| Formula | Space group | Case | Theory | Remark | Result |
|---|---|---|---|---|---|
| VSn₃S₈ | #166 | neutral Cuᵢ, calculated in a cell of 24 atoms | PBEsol | - | average DOS within approximately ±0.4 eV of the Fermi level 0.348 states/eV per atom; electron spin polarization in an energy window around EF 62.53 %; total spin magnetic moment of the cell 2.998 Bohr magnetons; maximum spin magnetic moment on a single atom 1.189 Bohr magnetons |
| MgZrSb | - | (001) film, about 7 Å thick (on the ordered crystal's own axes), with Zn for the outermost Mg | WC | - | average DOS within approximately ±0.2 eV of the Fermi level 0.480 states/eV per atom |
| Au₄Ag₃CdIn | #8 | - | r2SCAN+rVV10 | - | calculated energy gap 0.00 eV |
| AgZn₄(110) surface | #12 | 10.5 Å slab | r²SCAN | - | work function 4.33 eV |
| BaAg₂GeSeS₃ | #8 | - | r²SCAN | - | ΔHf -0.91 eV/atom |
| LaRhGe | #194 | - | PBEsol | - | ΔHf -0.86 eV/atom |
| MnPt₂Zn₈(010) surface | #71 | 3.5 Å slab | r²SCAN | not the ground state | avg. NN distance rNN 2.549 Å; film thickness measured between the outermost atomic centers 2.694 Å; shortest interatomic distance d_min 2.530 Å |
| Bi₂Sb₂Ga₂Te₉ | - | nanosheet | r²SCAN | - | lattice constant a 4.264 Å; unit cell dimension b 11.31 Å; thickness excluding van der Waals radii 7.962 Å |